baddeleyite-type HfO₂, pair made of Hf-site In and interstitial Li, charge 0, atom: O with 2 Hf at 2.04 to 2.12 Å, 1 Li at 2.09 Å and 1 In at 2.17 Å, 2.1 Å from the defect
functional: r2SCAN meta-GGA
Bader charge of O (ground state): -1.32 e
change in the Bader charge of O (from the perfect crystal): -0.03 e